β-silicon nitride, C–C defect pair (C$_{\mathrm{Si}}$–C$_{\mathrm{Si}}$), net spin 1 μB at charge -1 and 0 μB at charge -2, in a metastable form at charge -2 by r2SCAN + one-dimensional multiphonon theory with HSE06 coupling (remark: one charge is never the lowest (negative U); depends on where the coupling is taken; such values missed their lab check badly, and real capture can be far faster) -> direct multiphonon-emission cross section for conduction-band electron capture at 300 K, q = -1 1.5e-17 cm²
wurtzite AlN [P63mc], Mg on Al's site next to a vacancy of Al, net spin 2 μB at charge +2 and 1 μB at charge +1, in a metastable form at charge +1 by HSE06 + one-dimensional multiphonon theory (remark: the same atoms are lower as another defect; one charge is never the lowest (negative U); from an extrapolated curve; such values missed their lab check badly, and real capture can be far faster) -> hole trapping cross-section at 300 K, direct multiphonon mechanism, trap charge +1 before capture 7.7e-18 cm², hole trapping cross-section at 150 K, direct multiphonon mechanism, trap charge +1 before capture 1e-18 cm², hole trapping cross-section at 450 K, direct multiphonon mechanism, trap charge +1 before capture 1.8e-17 cm², direct multiphonon rate coefficient for hole capture at T = 300 K into the defect with initial charge q = +1 7.1e-11 cm³/s, thermal activation energy of σ$_p$ near 300 K, hole capture by the defect in charge state +1 0.06 eV
quartz (silica) [#154], P–O defect pair (P$_{\mathrm{Si}}$–O$_{\mathrm{i}}$), net spin 1 μB at charge 0 and 0 μB at charge -1, in a metastable form at charge -1 by HSE06 + one-dimensional multiphonon theory (remark: other routes probably dominate; depends on where the coupling is taken; such values missed their lab check badly, and real capture can be far faster) -> hole trapping cross-section at 300 K, direct multiphonon mechanism, trap charge -1 before capture 2.5e-21 cm², hole trapping cross-section at 150 K, direct multiphonon mechanism, trap charge -1 before capture 9.9e-22 cm², hole trapping cross-section at 450 K, direct multiphonon mechanism, trap charge -1 before capture 1e-20 cm², direct multiphonon rate coefficient for hole capture at T = 300 K into the defect with initial charge q = -1 1.4e-14 cm³/s, thermal activation energy of σ$_p$ near 300 K, hole capture by the defect in charge state -1 0.07 eV
α-aluminum oxide, Hg substituting for Al (Hg$_{\mathrm{Al}}$), net spin 1 μB at charge +2 and 2 μB at charge +1 by HISS + one-dimensional multiphonon theory with HSE06 coupling (remark: the carrier changes its orbital on the way; from an extrapolated curve; other routes probably dominate; depends on where the coupling is taken; such values missed their lab check badly, and real capture can be far faster) -> hole trapping cross-section at 300 K, direct multiphonon mechanism, trap charge +1 before capture 2e-21 cm²
tetragonal STO, Pd substituting for Ti (Pd$_{\mathrm{Ti}}$), net spin 0 μB at charge 0 and 1 μB at charge -1 by HSE06 + one-dimensional multiphonon theory (remark: the carrier changes its orbital on the way; depends on the cell's size; may include a distortion of the host itself; other routes probably dominate; such values missed their lab check badly, and real capture can be far faster) -> hole trapping cross-section at 300 K, direct multiphonon mechanism, trap charge -1 before capture 4.5e-19 cm², hole trapping cross-section at 150 K, direct multiphonon mechanism, trap charge -1 before capture 2.6e-19 cm², hole trapping cross-section at 450 K, direct multiphonon mechanism, trap charge -1 before capture 9.8e-19 cm², direct multiphonon rate coefficient for hole capture at T = 300 K into the defect with initial charge q = -1 2.9e-12 cm³/s, thermal activation energy of σ$_p$ near 300 K, hole capture by the defect in charge state -1 0.04 eV
wurtzite GaN [P63mc], P on N's site next to interstitial H, net spin 1 μB at charge 0 and 0 μB at charge -1, in a metastable form at charge 0 by HSE06 + one-dimensional multiphonon theory (remark: one charge is never the lowest (negative U); such values missed their lab check badly, and real capture can be far faster) -> direct multiphonon-emission cross section for conduction-band electron capture at 300 K, q = 0 7.5e-15 cm², direct multiphonon-emission cross section for conduction-band electron capture at 150 K, q = 0 6.8e-15 cm², direct multiphonon-emission cross section for conduction-band electron capture at 450 K, q = 0 8.2e-15 cm², electron capture coefficient C$_n$ at 300 K by direct multiphonon capture, initial charge state 0 1.9e-07 cm³/s, local Arrhenius activation energy of the electron-capture cross-section σ$_n$ at about 300 K, trap charge 0 before capture 0.01 eV
zinc-blende gallium arsenide, Zn–vacancy defect pair (Zn$_{\mathrm{Ga}}$–V$_{\mathrm{As}}$), net spin 1 μB at charge -1 and 0 μB at charge -2 by HSE06 + one-dimensional multiphonon theory (remark: one charge is never the lowest (negative U); one vibration describes it poorly; such values missed their lab check badly, and real capture can be far faster) -> direct multiphonon-emission cross section for conduction-band electron capture at 300 K, q = -1 2.4e-16 cm², direct multiphonon-emission cross section for conduction-band electron capture at 150 K, q = -1 4.4e-17 cm², direct multiphonon-emission cross section for conduction-band electron capture at 450 K, q = -1 3.8e-16 cm², electron capture coefficient C$_n$ at 300 K by direct multiphonon capture, initial charge state -1 1.1e-08 cm³/s, local Arrhenius activation energy of the electron-capture cross-section σ$_n$ at about 300 K, trap charge -1 before capture 0.04 eV
monoclinic zirconium dioxide, N substituting for O (N$_{\mathrm{O}}$), on the O site with 3 Zr neighbours at a mean 2.09 Å, net spin 1 μB at charge +2 and 0 μB at charge +1, in a metastable form at charge +1 by HISS + one-dimensional multiphonon theory with HSE06 coupling (remark: it has rearranged away from the named sites; one charge is never the lowest (negative U); other routes probably dominate; depends on where the coupling is taken; such values missed their lab check badly, and real capture can be far faster) -> direct multiphonon-emission cross section for conduction-band electron capture at 300 K, q = +2 9.7e-23 cm²
diamond (carbon), Be–H defect pair (Be$_{\mathrm{C}}$–H$_{\mathrm{i}}$), net spin 1 μB at charge 0 and 0 μB at charge -1 by HSE06 + one-dimensional multiphonon theory (remark: the carrier changes its orbital on the way; from an extrapolated curve; other routes probably dominate; near or past the s-wave limit, so it only shows fast capture; such values missed their lab check badly, and real capture can be far faster) -> hole trapping cross-section at 300 K, direct multiphonon mechanism, trap charge -1 before capture 7.1e-14 cm², hole trapping cross-section at 150 K, direct multiphonon mechanism, trap charge -1 before capture 1.4e-13 cm², hole trapping cross-section at 450 K, direct multiphonon mechanism, trap charge -1 before capture 5.1e-14 cm², direct multiphonon rate coefficient for hole capture at T = 300 K into the defect with initial charge q = -1 1.1e-06 cm³/s, thermal activation energy of σ$_p$ near 300 K, hole capture by the defect in charge state -1 -0.02 eV
rutile SnO2 [P42/mnm], Pt on Sn's site, net spin 1 μB at charge +1 and 0 μB at charge 0 by DD-r2SCAN + one-dimensional multiphonon theory with HSE06 coupling (remark: such values missed their lab check badly, and real capture can be far faster) -> hole trapping cross-section at 300 K, direct multiphonon mechanism, trap charge 0 before capture 1.6e-15 cm²
4H-silicon carbide, Cl–H defect pair (Cl$_{\mathrm{C}}$–H$_{\mathrm{i}}$), on the hexagonal site of C, net spin 1 μB at charge +1 and 0 μB at charge 0, in a metastable form at charge +1 by DD-r2SCAN + one-dimensional multiphonon theory with HSE06 coupling (remark: near or past the s-wave limit, so it only shows fast capture; depends on where the coupling is taken; such values missed their lab check badly, and real capture can be far faster) -> direct multiphonon-emission cross section for conduction-band electron capture at 300 K, q = +1 4.3e-14 cm²
diamond cubic Si [Fd-3m], Pt on Si's site next to interstitial C, net spin 1 μB at charge +1 and 0 μB at charge 0, in a metastable form at charge +1 by r2SCAN + one-dimensional multiphonon theory with HSE06 coupling (remark: the same atoms are lower as another defect; the spin is unsure; such values missed their lab check badly, and real capture can be far faster) -> hole trapping cross-section at 300 K, direct multiphonon mechanism, trap charge 0 before capture 6.2e-15 cm²
monoclinic hafnia [#14], Ti–H defect pair (Ti$_{\mathrm{Hf}}$–H$_{\mathrm{i}}$), net spin 0 μB at charge -1 and 1 μB at charge -2, in a metastable form at charge -1 by HSE06 + one-dimensional multiphonon theory (remark: one charge is never the lowest (negative U); the pair isn't bound at some charges; depends on where the coupling is taken; such values missed their lab check badly, and real capture can be far faster) -> direct multiphonon-emission cross section for conduction-band electron capture at 300 K, q = -1 1.9e-18 cm², direct multiphonon-emission cross section for conduction-band electron capture at 150 K, q = -1 3.2e-19 cm², direct multiphonon-emission cross section for conduction-band electron capture at 450 K, q = -1 5.5e-18 cm², electron capture coefficient C$_n$ at 300 K by direct multiphonon capture, initial charge state -1 1.8e-11 cm³/s, local Arrhenius activation energy of the electron-capture cross-section σ$_n$ at about 300 K, trap charge -1 before capture 0.07 eV
zinc-blende SiGe [F-43m], vacancy of Si next to interstitial O, an ordered alloy, net spin 0 μB at charge 0 and 1 μB at charge -1 by r2SCAN + one-dimensional multiphonon theory with HSE06 coupling (remark: the same atoms are lower as another defect; from an extrapolated curve; other routes probably dominate; such values missed their lab check badly, and real capture can be far faster) -> direct multiphonon-emission cross section for conduction-band electron capture at 300 K, q = 0 7.9e-19 cm²
beta-Ga2O3 [C2/m], N on O's site next to a vacancy of Ga, on the Ga site with 4 O neighbours at a mean 1.84 Å and the O site with 3 Ga neighbours at a mean 1.87 Å, net spin 1 μB at charge -1 and 0 μB at charge -2, in a metastable form at charge -1 by HSE06 + one-dimensional multiphonon theory (remark: one charge is never the lowest (negative U); such values missed their lab check badly, and real capture can be far faster) -> direct multiphonon-emission cross section for conduction-band electron capture at 300 K, q = -1 3.6e-17 cm², direct multiphonon-emission cross section for conduction-band electron capture at 150 K, q = -1 1.5e-17 cm², direct multiphonon-emission cross section for conduction-band electron capture at 450 K, q = -1 5e-17 cm², electron capture coefficient C$_n$ at 300 K by direct multiphonon capture, initial charge state -1 8.2e-10 cm³/s, local Arrhenius activation energy of the electron-capture cross-section σ$_n$ at about 300 K, trap charge -1 before capture 0.03 eV
c-indium(III) oxide, indium–oxygen divacancy (V$_{\mathrm{In}}$–V$_{\mathrm{O}}$), on the In site with 6 O neighbours at a mean 2.19 Å, net spin 1 μB at charge +2 and 0 μB at charge +1 by DD-r2SCAN + one-dimensional multiphonon theory with HSE06 coupling (remark: one charge is never the lowest (negative U); the host also self-traps holes; from an extrapolated curve; the repulsion is overstated; such values missed their lab check badly, and real capture can be far faster) -> hole trapping cross-section at 300 K, direct multiphonon mechanism, trap charge +1 before capture 1.1e-21 cm²